Calculated properties

orthorhombic strontium monogermanide [Cmcm, No. 63]
functional: r2SCAN
G-modulus: 32.1 GPa
E: 76.7 GPa
Poisson ratio (ν): 0.20
density: 4.61 g/cm^3
bulk modulus: 41.6 GPa
universal anisotropy index (5G_V/G_R + K_V/K_R − 6): 0.16

orthorhombic Ti5ON4 [Immm, No. 71]
functional: r2SCAN
G-modulus: 173 GPa
E: 430 GPa
Poisson ratio (ν): 0.24
density: 5.42 g/cm^3
bulk modulus: 280 GPa
universal anisotropy index (5G_V/G_R + K_V/K_R − 6): 0.25

Sr2Mg3Pt2 [C2/m]
functional: r2SCAN
G-modulus: 25.2 GPa
E: 64.8 GPa
Poisson ratio (ν): 0.28
density: 6.18 g/cm^3
bulk modulus: 48.7 GPa
universal anisotropy index (5G_V/G_R + K_V/K_R − 6): 0.37

BaAgAu2 [R-3m]
functional: r2SCAN
G-modulus: 21.3 GPa
E: 56.7 GPa
Poisson ratio (ν): 0.33
density: 10 g/cm^3
bulk modulus: 53.8 GPa
universal anisotropy index (5G_V/G_R + K_V/K_R − 6): 1.1

orthorhombic Zn3Y [Pnma, No. 62]
functional: r2SCAN
G-modulus: 44.3 GPa
E: 112 GPa
Poisson ratio (ν): 0.27
density: 6.56 g/cm^3
bulk modulus: 80.4 GPa
universal anisotropy index (5G_V/G_R + K_V/K_R − 6): 0.45

tetragonal RuNi2Mo [I-4m2, No. 119]
functional: r2SCAN
G-modulus: 108 GPa
E: 286 GPa
Poisson ratio (ν): 0.33
density: 10.4 g/cm^3
bulk modulus: 273 GPa
universal anisotropy index (5G_V/G_R + K_V/K_R − 6): 1.0

Cu9Al2Ge [P4/mmm]
functional: r2SCAN
G-modulus: 57.3 GPa
E: 153 GPa
Poisson ratio (ν): 0.33
density: 7.95 g/cm^3
bulk modulus: 150 GPa
universal anisotropy index (5G_V/G_R + K_V/K_R − 6): 1.5

trigonal NbTiBiO6 [P-31c, No. 163]
functional: r2SCAN
G-modulus: 70.4 GPa
E: 183 GPa
Poisson ratio (ν): 0.30
density: 6.36 g/cm^3
bulk modulus: 145 GPa
universal anisotropy index (5G_V/G_R + K_V/K_R − 6): 0.71

cubic Cu8TeS5 [F-43m, No. 216]
functional: r2SCAN
G-modulus: 27.4 GPa
E: 74.4 GPa
Poisson ratio (ν): 0.36
density: 5.49 g/cm^3
bulk modulus: 88.7 GPa
universal anisotropy index (5G_V/G_R + K_V/K_R − 6): 0.47

orthorhombic MoSr2BaN4 [Pmn2_1, No. 31]
functional: r2SCAN
G-modulus: 18.2 GPa
E: 50.4 GPa
Poisson ratio (ν): 0.38
density: 4.76 g/cm^3
bulk modulus: 67.8 GPa
universal anisotropy index (5G_V/G_R + K_V/K_R − 6): 1.8

Zr4InSi [P4/mcc]
functional: r2SCAN
G-modulus: 67.2 GPa
E: 168 GPa
Poisson ratio (ν): 0.25
density: 6.64 g/cm^3
bulk modulus: 112 GPa
universal anisotropy index (5G_V/G_R + K_V/K_R − 6): 0.35

orthorhombic In6La5Ca [Cmmm, No. 65]
functional: r2SCAN
G-modulus: 23.1 GPa
E: 59.8 GPa
Poisson ratio (ν): 0.30
density: 6.44 g/cm^3
bulk modulus: 48.9 GPa
universal anisotropy index (5G_V/G_R + K_V/K_R − 6): 2.9

triclinic C6H10MnN8O [P-1, No. 2]
functional: r²SCAN+rVV10
G-modulus: 9.3 GPa
E: 23.9 GPa
Poisson ratio (ν): 0.29
density: 1.76 g/cm^3
bulk modulus: 18.3 GPa
universal anisotropy index (5G_V/G_R + K_V/K_R − 6): 2.1

tetragonal AgCu3Ba2As4 [P-4m2, No. 115]
functional: r2SCAN
G-modulus: 34.0 GPa
E: 88.4 GPa
Poisson ratio (ν): 0.30
density: 6.99 g/cm^3
bulk modulus: 73.6 GPa
universal anisotropy index (5G_V/G_R + K_V/K_R − 6): 0.47

HfNi12Zn2Ga [P4/mmm]
functional: r2SCAN
G-modulus: 87.4 GPa
E: 228 GPa
Poisson ratio (ν): 0.31
density: 9.83 g/cm^3
bulk modulus: 196 GPa
universal anisotropy index (5G_V/G_R + K_V/K_R − 6): 1.1

skutterudite Os4PrSb12
functional: r2SCAN
G-modulus: 61.0 GPa
E: 154 GPa
Poisson ratio (ν): 0.27
density: 9.55 g/cm^3
bulk modulus: 110 GPa
universal anisotropy index (5G_V/G_R + K_V/K_R − 6): 0.40